First-principles data

With HSE06, we obtain for N_O in a-InGaZnO₄ (on O site, pre-defect bond distances to Ga/In/In = 1.82/2.10/2.11 Å) (remark: a learned potential made the glass; not checked against measurements, and a related check on crystals missed; a single hole may be bound too weakly; one site in one model) a (+1/0) defect level below the bottom of the conduction band of 1.34 eV, a (0/-1) defect level below the bottom of the conduction band of 0.17 eV, a (+1/0) defect level above the top of the valence band of 1.01 eV and a (0/-1) defect level above the top of the valence band of 2.19 eV.